Computed values

4H-SiC (P63mc), vacancy of Si next to interstitial F, 4H polytype, charge 0, spin 3/2, on the hexagonal site of Si, about Cs symmetry, nucleus: C with 4 Si at 1.87 to 1.89 Å, 2.86 Å from the atom with the most spin, mean of 2 alike; r2SCAN on HSE06 geometries (remark: a state with opposed spins is lower; not HSE06's ground state; in a test radical the isotropic part was over 25% off the all-electron value); A_iso(¹³C) 8.66 MHz; ¹³C anisotropic hyperfine parameter b (A∥ = a + 2b) 1.59 MHz